Calculated properties

GaN (P63mc) with Cd on 2.08% of the Ga sites (9.2×10²⁰ cm⁻³) (periodic array of neutral dopants, at the undoped r2SCAN lattice, no spin-orbit coupling) was studied in LAK on r2SCAN geometries (remark: the same calculation in HSE06 missed its lab check), where its upward shift of the absorption onset energy equals -0.017 eV.
Within TASK on r2SCAN geometries, bulk ZnO (P63mc) in which lutetium occupies 2.78% of the zinc positions (impurity density 1.2×10²¹ cm⁻³) (periodic charge-neutral doping, pristine r2SCAN lattice constants, SOC not included) (remark: the same calculation in HSE06 missed its lab check) is found to have a ΔEBM (pristine host, rigid-band model, equal electron density) of 1.281 eV, a Drude effective mass of the dopant-free host with as many conduction electrons, modelled with rigid bands of 0.460 m₀ and a bare plasma frequency ωp of the pristine host under rigid-band n-type doping to the same carrier density of 1.88 eV.
Within LAK on r2SCAN geometries, Zr-doped InGaZnO4 (R3m, 25% of In sites substituted, 3.1×10²¹ cm⁻³) (Ga/Zn layer-ordered crystal, periodic neutral dopants, pristine r2SCAN cell, no SOC) (remark: the same calculation in HSE06 missed its lab check) is found to have a ΔEBM (pristine host, rigid-band model, equal electron density) of 1.960 eV, a Drude effective mass of the dopant-free host with as many conduction electrons, modelled with rigid bands of 0.646 m₀ and a bare plasma frequency ωp of the pristine host under rigid-band n-type doping to the same carrier density of 2.56 eV.
Within TASK on r2SCAN geometries, ZnO (P63mc) with Nb on 2.78% of the Zn sites (1.2×10²¹ cm⁻³) (periodic array of neutral dopants, at the undoped r2SCAN lattice, site symmetry m, no spin-orbit coupling) (remark: the same calculation in HSE06 missed its lab check; another form is close in energy, and other methods may prefer it) is found to have a ΔEBM (pristine host, rigid-band model, equal electron density) of 1.281 eV, a Drude effective mass of the dopant-free host with as many conduction electrons, modelled with rigid bands of 0.460 m₀ and a bare plasma frequency ωp of the pristine host under rigid-band n-type doping to the same carrier density of 1.88 eV.
Fd-3m Ge_(1−x)Sb_x with x = 0.781% (3.4×10²⁰ substitutional Sb atoms per cm³) (periodic neutral impurities, r2SCAN lattice of the undoped host, spin-orbit coupling neglected, conduction band minimum taken at the L point) was studied in DFT-r2SCAN (remark: the same calculation in HSE06 missed its lab check), where its ΔEBM (pristine host, rigid-band model, equal electron density) equals 0.373 eV, its Drude effective mass of the dopant-free host with as many conduction electrons, modelled with rigid bands equals 0.146 m₀ and its bare plasma frequency ωp of the pristine host under rigid-band n-type doping to the same carrier density equals 1.80 eV.
Within TASK on r2SCAN geometries, Be-substituted InAs (F-43m, 3.12% Be occupancy on the In site, 5.6×10²⁰ cm⁻³) (periodic impurity array (q = 0), undoped r2SCAN+rVV10 latt. params., w/o SOC) (remark: the same calculation in HSE06 missed its lab check) is found to have an upward shift of the absorption onset energy of 0.391 eV, a m*h,opt of 0.473 m₀ and a bare plasma frequency ωp of 1.27 eV.
Within LAK on r2SCAN geometries, Be-substituted InP (F-43m, 3.12% Be occupancy on the In site, 6.1×10²⁰ cm⁻³) (periodic impurity array (q = 0), undoped r2SCAN+rVV10 latt. params., w/o SOC) (remark: the same calculation in HSE06 missed its lab check) is found to have an upward shift of the absorption onset energy of 0.304 eV, a m*h,opt of 0.566 m₀ and a bare plasma frequency ωp of 1.22 eV.
bulk GaN (P63mc) in which tellurium occupies 2.78% of the nitrogen positions (impurity density 1.2×10²¹ cm⁻³) (periodic charge-neutral doping, pristine r2SCAN lattice constants, SOC not included) was studied in TASK on r2SCAN geometries (remark: the same calculation in HSE06 missed its lab check), where its ΔEBM (pristine host, rigid-band model, equal electron density) equals 1.516 eV, its Drude effective mass of the dopant-free host with as many conduction electrons, modelled with rigid bands equals 0.445 m₀ and its bare plasma frequency ωp of the pristine host under rigid-band n-type doping to the same carrier density equals 1.95 eV.
Within DFT-r2SCAN, hexagonal ZnO (P63mc) in which Al substitutes for 1.39% of the Zn (dopant concentration 5.9×10²⁰ cm⁻³) (periodic charge-neutral doping, pristine r2SCAN lattice constants, SOC not included) (remark: the same calculation in HSE06 missed its lab check) is found to have a ΔEBM (pristine host, rigid-band model, equal electron density) of 0.956 eV, a Drude effective mass of the dopant-free host with as many conduction electrons, modelled with rigid bands of 0.395 m₀ and a bare plasma frequency ωp of the pristine host under rigid-band n-type doping to the same carrier density of 1.43 eV.
Zr-doped InGaZnO4 (R3m, 25% of Zn sites substituted, 3.1×10²¹ cm⁻³) (Ga/Zn layer-ordered crystal, periodic neutral dopants, pristine r2SCAN cell, no SOC) was studied in TASK on r2SCAN geometries (remark: the same calculation in HSE06 missed its lab check), where its ΔEBM (pristine host, rigid-band model, equal electron density) equals 2.625 eV, its Drude effective mass of the dopant-free host with as many conduction electrons, modelled with rigid bands equals 0.783 m₀ and its bare plasma frequency ωp of the pristine host under rigid-band n-type doping to the same carrier density equals 3.29 eV.
InP (F-43m) at 6.25% S occupancy of the P site (1.2×10²¹ S atoms per cm³) (periodic impurity array (q = 0), undoped r2SCAN+rVV10 latt. params., w/o SOC) was studied in TASK on r2SCAN geometries (remark: the same calculation in HSE06 missed its lab check; the sampled k-points may miss some valleys), where its optical gap widening in a charged cell of the undoped host with as many extra electrons and a uniform positive background equals 0.937 eV, its optical effective mass of the undoped host with the same number of electrons added in a jellium background equals 0.308 m₀ and its unscreened Drude plasma energy with the dopants replaced by jellium at the same free-electron density equals 2.34 eV.
heavily tin-doped β-Ga2O3 (C2/m) with dopants occupying 4.17% of the gallium sites (1.6×10²¹ atoms/cm³) (periodic neutral impurity centers of C1h symmetry, 6 O in the first coordination shell, pristine r2SCAN lattice vectors, non-SOC calculation) was studied in DFT-r2SCAN (remark: the same calculation in HSE06 missed its lab check), where its ΔEBM (pristine host, rigid-band model, equal electron density) equals 1.370 eV, its Drude effective mass of the dopant-free host with as many conduction electrons, modelled with rigid bands equals 0.485 m₀ and its bare plasma frequency ωp of the pristine host under rigid-band n-type doping to the same carrier density equals 2.12 eV.
Within DFT-r2SCAN, GaAs (F-43m) at 6.25% Si occupancy of the Ga site (1.4×10²¹ Si atoms per cm³) (periodic charge-neutral doping, pristine r2SCAN lattice constants, SOC not included) (remark: the same calculation in HSE06 missed its lab check; the sampled k-points may miss some valleys) is found to have an optical gap widening in a charged cell of the undoped host with as many extra electrons and a uniform positive background of 0.943 eV, an optical effective mass of the undoped host with the same number of electrons added in a jellium background of 0.233 m₀ and an unscreened Drude plasma energy with the dopants replaced by jellium at the same free-electron density of 2.85 eV.
Within LAK on r2SCAN geometries, hexagonal GaN (P63mc) in which Te substitutes for 1.39% of the N (dopant concentration 6.1×10²⁰ cm⁻³) (periodic charge-neutral doping, pristine r2SCAN lattice constants, SOC not included) (remark: the same calculation in HSE06 missed its lab check) is found to have a ΔEBM (pristine host, rigid-band model, equal electron density) of 1.049 eV, a Drude effective mass of the dopant-free host with as many conduction electrons, modelled with rigid bands of 0.373 m₀ and a bare plasma frequency ωp of the pristine host under rigid-band n-type doping to the same carrier density of 1.50 eV.
Within HSE06 on r2SCAN geometries, InAs (F-43m) with Cd on 3.12% of the In sites (5.6×10²⁰ cm⁻³) (periodic array of neutral dopants, at the undoped r2SCAN+rVV10 lattice, no spin-orbit coupling) (remark: this method missed its lab check) is found to have a band-filling shift of the absorption edge for as many holes in the rigid bands of the dopant-free host of 0.387 eV, a hole optical mass from rigid-band filling of the pure host to the same carrier concentration of 0.450 m₀ and a rigid-band unscreened plasma energy of the pristine host at equal hole density of 1.30 eV.
InGaZnO4 (R3m) with Ge on 6.25% of the Ga sites (7.7×10²⁰ cm⁻³) (crystal with Ga and Zn in separate layers, periodic array of neutral dopants, at the undoped r2SCAN lattice, no spin-orbit coupling) was studied in TASK on r2SCAN geometries (remark: the same calculation in HSE06 missed its lab check), where its ΔEBM (pristine host, rigid-band model, equal electron density) equals 0.922 eV, its Drude effective mass of the dopant-free host with as many conduction electrons, modelled with rigid bands equals 0.402 m₀ and its bare plasma frequency ωp of the pristine host under rigid-band n-type doping to the same carrier density equals 1.62 eV.
GaN (P63mc) with Mg on 1.39% of the Ga sites (6.1×10²⁰ cm⁻³) (periodic array of neutral dopants, at the undoped r2SCAN lattice, no spin-orbit coupling) was studied in DFT-r2SCAN (remark: the same calculation in HSE06 missed its lab check), where its upward shift of the absorption onset energy equals 0.163 eV, its m*h,opt equals 1.59 m₀ and its bare plasma frequency ωp equals 0.727 eV.
Se-substituted InAs (F-43m, 1.56% Se occupancy on the As site, 2.8×10²⁰ cm⁻³) (periodic impurity array (q = 0), undoped r2SCAN+rVV10 latt. params., w/o SOC) was studied in DFT-r2SCAN (remark: the same calculation in HSE06 missed its lab check), where its ΔEBM (pristine host, rigid-band model, equal electron density) equals 1.291 eV, its Drude effective mass of the dopant-free host with as many conduction electrons, modelled with rigid bands equals 0.233 m₀ and its bare plasma frequency ωp of the pristine host under rigid-band n-type doping to the same carrier density equals 1.28 eV.
Within HSE06 on r2SCAN geometries, β-Ga2O3 (C2/m) with Cl on 1.67% of the O sites (9.5×10²⁰ cm⁻³) (periodic array of neutral dopants, site beside 3 Ga (1 of them tetrahedral), at the undoped r2SCAN lattice, no spin-orbit coupling) (remark: this method missed its lab check) is found to have a ΔEBM (pristine host, rigid-band model, equal electron density) of 1.058 eV, a Drude effective mass of the dopant-free host with as many conduction electrons, modelled with rigid bands of 0.413 m₀ and a bare plasma frequency ωp of the pristine host under rigid-band n-type doping to the same carrier density of 1.78 eV.
La-doped InGaZnO4 (R3m, 25% of Zn sites substituted, 3.1×10²¹ cm⁻³) (Ga/Zn layer-ordered crystal, periodic neutral dopants, pristine r2SCAN cell, no SOC) was studied in TASK on r2SCAN geometries (remark: the same calculation in HSE06 missed its lab check), where its ΔEBM (pristine host, rigid-band model, equal electron density) equals 1.906 eV, its Drude effective mass of the dopant-free host with as many conduction electrons, modelled with rigid bands equals 0.655 m₀ and its bare plasma frequency ωp of the pristine host under rigid-band n-type doping to the same carrier density equals 2.54 eV.
In2O3 (cubic, Ia-3) with 6.25% Nb occupancy of the In sublattice (1.9×10²¹ cm⁻³) (neutral dopant in a periodic supercell, site coordinated by 6 O, undoped r2SCAN lattice parameters, site symmetry 2, without SOC) was studied in LAK on r2SCAN geometries (remark: the same calculation in HSE06 missed its lab check; another form is close in energy, and other methods may prefer it), where its ΔEBM (pristine host, rigid-band model, equal electron density) equals 1.680 eV, its Drude effective mass of the dopant-free host with as many conduction electrons, modelled with rigid bands equals 0.463 m₀ and its bare plasma frequency ωp of the pristine host under rigid-band n-type doping to the same carrier density equals 2.39 eV.
Si-substituted InAs (F-43m, 3.7% Si occupancy on the As site, 6.6×10²⁰ cm⁻³) (periodic impurity array (q = 0), undoped r2SCAN+rVV10 latt. params., w/o SOC) was studied in DFT-r2SCAN (remark: the same calculation in HSE06 missed its lab check), where its band-filling shift of the absorption edge for as many holes in the rigid bands of the dopant-free host equals 0.431 eV, its hole optical mass from rigid-band filling of the pure host to the same carrier concentration equals 0.478 m₀ and its rigid-band unscreened plasma energy of the pristine host at equal hole density equals 1.38 eV.
Within HSE06 on r2SCAN geometries, bulk GaN (P63mc) in which sulfur occupies 2.78% of the nitrogen positions (impurity density 1.2×10²¹ cm⁻³) (periodic charge-neutral doping, pristine r2SCAN lattice constants, SOC not included) (remark: this method missed its lab check) is found to have a ΔEBM (pristine host, rigid-band model, equal electron density) of 1.528 eV, a Drude effective mass of the dopant-free host with as many conduction electrons, modelled with rigid bands of 0.446 m₀ and a bare plasma frequency ωp of the pristine host under rigid-band n-type doping to the same carrier density of 1.94 eV.
Fd-3m Ge_(1−x)In_x with x = 1.56% (6.8×10²⁰ substitutional In atoms per cm³) (periodic neutral impurities, r2SCAN lattice of the undoped host, spin-orbit coupling neglected, conduction band minimum taken at the L point) was studied in TASK on r2SCAN geometries (remark: the same calculation in HSE06 missed its lab check), where its optical gap widening in a charged cell of the undoped host with as many holes and a uniform negative background equals 0.678 eV, its optical effective mass of the undoped host with the same number of holes in a jellium background equals 0.268 m₀ and its ħω_p (unscreened, undoped host with jellium background, equal hole density) equals 1.87 eV.
Within DFT-r2SCAN, Ge-substituted InAs (F-43m, 3.7% Ge occupancy on the As site, 6.6×10²⁰ cm⁻³) (periodic impurity array (q = 0), undoped r2SCAN+rVV10 latt. params., w/o SOC) (remark: the same calculation in HSE06 missed its lab check) is found to have an upward shift of the absorption onset energy of 0.366 eV, a m*h,opt of 0.479 m₀ and a bare plasma frequency ωp of 1.38 eV.
Within LAK on r2SCAN geometries, bulk ZnO (P63mc) in which bromine occupies 6.25% of the oxygen positions (impurity density 2.6×10²¹ cm⁻³) (periodic charge-neutral doping, pristine r2SCAN lattice constants, SOC not included) (remark: the same calculation in HSE06 missed its lab check) is found to have a ΔEBM (pristine host, rigid-band model, equal electron density) of 1.965 eV, a Drude effective mass of the dopant-free host with as many conduction electrons, modelled with rigid bands of 0.579 m₀ and a bare plasma frequency ωp of the pristine host under rigid-band n-type doping to the same carrier density of 2.51 eV.
Within LAK on r2SCAN geometries, Se-substituted GaAs (F-43m, 3.7% Se occupancy on the As site, 8.1×10²⁰ cm⁻³) (periodic charge-neutral doping, pristine r2SCAN lattice constants, SOC not included) (remark: the same calculation in HSE06 missed its lab check) is found to have a ΔEBM (pristine host, rigid-band model, equal electron density) of 0.661 eV, a Drude effective mass of the dopant-free host with as many conduction electrons, modelled with rigid bands of 0.217 m₀ and a bare plasma frequency ωp of the pristine host under rigid-band n-type doping to the same carrier density of 2.27 eV.
Within LAK on r2SCAN geometries, Sb-doped InGaZnO4 (R3m, 11.1% of Zn sites substituted, 1.4×10²¹ cm⁻³) (Ga/Zn layer-ordered crystal, periodic neutral dopants, pristine r2SCAN cell, no SOC) (remark: the same calculation in HSE06 missed its lab check) is found to have a ΔEBM (pristine host, rigid-band model, equal electron density) of 1.323 eV, a Drude effective mass of the dopant-free host with as many conduction electrons, modelled with rigid bands of 0.466 m₀ and a bare plasma frequency ωp of the pristine host under rigid-band n-type doping to the same carrier density of 2.01 eV.
Within DFT-r2SCAN, Fd-3m Ge_(1−x)Tl_x with x = 0.781% (3.4×10²⁰ substitutional Tl atoms per cm³) (periodic neutral impurities, r2SCAN lattice of the undoped host, spin-orbit coupling neglected, conduction band minimum taken at the L point) (remark: the same calculation in HSE06 missed its lab check) is found to have an optical gap widening in a charged cell of the undoped host with as many holes and a uniform negative background of 0.425 eV, an optical effective mass of the undoped host with the same number of holes in a jellium background of 0.267 m₀ and a ħω_p (unscreened, undoped host with jellium background, equal hole density) of 1.33 eV.
Fd-3m Ge_(1−x)Te_x with x = 1.56% (6.8×10²⁰ substitutional Te atoms per cm³) (periodic neutral impurities, r2SCAN lattice of the undoped host, spin-orbit coupling neglected, conduction band minimum taken at the L point) was studied in LAK on r2SCAN geometries (remark: the same calculation in HSE06 missed its lab check), where its ΔEBM (pristine host, rigid-band model, equal electron density) equals 0.486 eV, its Drude effective mass of the dopant-free host with as many conduction electrons, modelled with rigid bands equals 0.215 m₀ and its bare plasma frequency ωp of the pristine host under rigid-band n-type doping to the same carrier density equals 2.96 eV.
InGaZnO4 (R3m) with Zr on 11.1% of the Ga sites (1.4×10²¹ cm⁻³) (crystal with Ga and Zn in separate layers, periodic array of neutral dopants, at the undoped r2SCAN lattice, no spin-orbit coupling) was studied in LAK on r2SCAN geometries (remark: the same calculation in HSE06 missed its lab check), where its ΔEBM (pristine host, rigid-band model, equal electron density) equals 1.323 eV, its Drude effective mass of the dopant-free host with as many conduction electrons, modelled with rigid bands equals 0.466 m₀ and its bare plasma frequency ωp of the pristine host under rigid-band n-type doping to the same carrier density equals 2.01 eV.
InP (F-43m) with C on 3.12% of the P sites (6.1×10²⁰ cm⁻³) (periodic array of neutral dopants, at the undoped r2SCAN+rVV10 lattice, no spin-orbit coupling) was studied in DFT-r2SCAN (remark: the same calculation in HSE06 missed its lab check), where its band-filling shift of the absorption edge for as many holes in the rigid bands of the dopant-free host equals 0.324 eV, its hole optical mass from rigid-band filling of the pure host to the same carrier concentration equals 0.512 m₀ and its rigid-band unscreened plasma energy of the pristine host at equal hole density equals 1.28 eV.